Computed values

Compound  Symmetry  System  Method  Calculated smallest direct gap [eV]
Mg2ZnSTe2  No. 44  -  DD-RSH-CAM  3.021
Cs2KNaOI2  No. 71  +2.4% biaxial strain in the (001) plane, other dimensions held  hybrid DFT (HSE06)  2.659
ordered Cd0.5Zn0.5S  No. 156  -  TASK  2.929
AlNbO4  No. 65  -  r2SCAN0  4.129
ordered GeS0.8Te0.2  No. 12  -  hybrid DFT (HSE06)  0.404
K2CaMgP2  No. 115  -  HSEsol  2.325
CdHg3Zn2S6  P3m1  -  mBJ  1.419
Sn6SiO8  No. 216  at 2.5 GPa  MS0  1.403